HSE06 gives K2 P2 Rb2 Zn1 in R-3m, #166 a theoretical bandgap of 1.52 eV.
r2SCAN predicts that Co9 Ti1 V2 in P4/mmm, #123 has a theoretical bandgap of 0.00 eV.
GW (G₀W₀@r²SCAN) predicts that chalcopyrite MgSnP₂ has a theoretical bandgap of 2.29 eV.
HSE06 predicts that Cu2Br3Cl in C2/m has a theoretical bandgap of 1.58 eV.